r²SCAN run on tetragonal ordered In0.5Al0.5P (P-4m2), Ag_Al finished: shortest Ag–P bond length, q = -1 = 2.47 Å, displacement of Ag from the lattice site in charge state -1 = 0.06 Å, shortest Ag–P bond length, q = -2 = 2.48 Å, displacement of Ag from the lattice site in charge state -2 = 0.02 Å
HSE06 run on cubic ordered Ga0.25Al0.75P (P-43m), Ag_Al, ordered phase of the alloy finished: shortest Ag–P bond length, q = -2 = 2.46 Å, displacement of Ag from the lattice site in charge state -2 = 0.01 Å